Calculated properties

| Formula | Space group | Case | Functional | Result |
|---|---|---|---|---|
| monoclinic ordered Sn2Se0.5S2.5 | C2/m | at 300 K | r2SCAN+rVV10 | median speed (heat carriers along the best direction) 1.6 km/s; median lifetime (heat carriers along the best direction) 5.2 ps |
| hexagonal ordered W0.5Mo0.5Te0.5Se1.5 | P-6m2 | at 300 K | r2SCAN+rVV10 | median speed (heat carriers along the best direction) 2.1 km/s; median lifetime (heat carriers along the best direction) 44 ps |
| orthorhombic CaCu2O4 | Pmna | at 300 K | r2SCAN meta-GGA | median speed (heat carriers along the worst direction) 2.2 km/s; median lifetime (heat carriers along the worst direction) 14 ps |
| rhombohedral MoO2 | R3m | at 600 K | r2SCAN+U+rVV10 | median speed (heat carriers along the worst direction) 1.8 km/s; median lifetime (heat carriers along the worst direction) 17 ps |
| monoclinic PtTe2F | C2/m | at 300 K | r2SCAN+rVV10 | median speed (heat carriers along the worst direction) 0.77 km/s; median lifetime (heat carriers along the worst direction) 13 ps |
| rhombohedral AgFe(CO3)2 | R-3 | at 600 K | r2SCAN+U | median speed (heat carriers along the worst direction) 1.7 km/s; median lifetime (heat carriers along the worst direction) 5.0 ps |
| γ-CuMoO4 | - | at 300 K | r2SCAN meta-GGA | median speed (heat carriers along the worst direction) 1.7 km/s; median lifetime (heat carriers along the worst direction) 8.4 ps |
| α-CoV2O6 | C2/m | at 300 K | r2SCAN+U | median speed (heat carriers along the best direction) 3.1 km/s; median lifetime (heat carriers along the best direction) 1.5 ps |
| orthorhombic Dy(SeO3)Cl | Pnma | at 300 K | r2SCAN meta-GGA | median speed (heat carriers along the best direction) 2.2 km/s; median lifetime (heat carriers along the best direction) 6.1 ps |
| trigonal MnCr2O8 | P-3 | at 300 K | r2SCAN+U+rVV10 | median speed (heat carriers along the worst direction) 1.5 km/s; median lifetime (heat carriers along the worst direction) 18 ps |
| monoclinic InAsTe3 | P21/m | at 300 K | r2SCAN+rVV10 | median speed (heat carriers along the worst direction) 1.1 km/s; median lifetime (heat carriers along the worst direction) 52 ps |
| Dy2S3 | Pnma | at 300 K | r2SCAN meta-GGA | median speed (heat carriers along the worst direction) 1.8 km/s; median lifetime (heat carriers along the worst direction) 12 ps |
| ThOTe | P4/nmm | at 300 K | r2SCAN+rVV10 | median speed (heat carriers along the best direction) 1.7 km/s; median lifetime (heat carriers along the best direction) 10 ps |
| monoclinic YCo3O6 | C2/m | at 600 K | r2SCAN+U | median speed (heat carriers along the worst direction) 2.7 km/s; median lifetime (heat carriers along the worst direction) 7.8 ps |
| hexagonal VMo3Se8 | P-6m2 | at 600 K | r2SCAN+rVV10 | median speed (heat carriers along the worst direction) 1.6 km/s; median lifetime (heat carriers along the worst direction) 41 ps |
| rhombohedral GeP | R-3m | at 600 K | r2SCAN+rVV10 | median speed (heat carriers along the best direction) 2.4 km/s; median lifetime (heat carriers along the best direction) 22 ps |
| orthorhombic BiSeCl | Pnma | at 300 K | r2SCAN+rVV10 | median speed (heat carriers along the worst direction) 0.93 km/s; median lifetime (heat carriers along the worst direction) 15 ps |
| monoclinic SiSeS | P21/c | at 300 K | r2SCAN+rVV10 | median speed (heat carriers along the best direction) 1.8 km/s; median lifetime (heat carriers along the best direction) 12 ps |
| tetragonal SmBi2O4Cl | P4/mmm | at 600 K | r2SCAN meta-GGA | median speed (heat carriers along the worst direction) 1.1 km/s; median lifetime (heat carriers along the worst direction) 11 ps |
| CrSe2 | R3m | at 300 K | r2SCAN+rVV10 | median speed (heat carriers along the worst direction) 1.3 km/s; median lifetime (heat carriers along the worst direction) 87 ps |
| AgPtIrO6 | P-31c | at 600 K | r2SCAN meta-GGA | median speed (heat carriers along the best direction) 2.0 km/s; median lifetime (heat carriers along the best direction) 6.6 ps |
| gamma-MnO2 | C2/m | at 300 K | r2SCAN+U | median speed (heat carriers along the best direction) 4.0 km/s; median lifetime (heat carriers along the best direction) 15 ps |
| orthorhombic VPd2 | Immm | at 300 K | r2SCAN meta-GGA | median speed (heat carriers along the worst direction) 2.0 km/s; median lifetime (heat carriers along the worst direction) 7.8 ps |
| monoclinic CsDyMo2O8 | P2/c | at 300 K | r2SCAN meta-GGA | median speed (heat carriers along the worst direction) 0.94 km/s; median lifetime (heat carriers along the worst direction) 4.4 ps |